Calculated properties

When orthorhombic BaSb2Xe5F22 in No. 69 is calculated with DFT (r2SCAN), the net magnetic moment μ is 0.00 μB/atom.